According to HSE06, substitutional nitrogen (N_O) near the interface in an amorphous SiO$_{2}$-on-InGaZnO$_{4}$ stack, both layers amorphous (1.3 Å into the amorphous InGaZnO4 from interface 1) (remark: one site in one model; a metastable level; this method missed its lab check) has a thermodynamic transition level ε(+1/0) relative to the valence band maximum of amorphous InGaZnO$_{4}$ of 1.27 eV.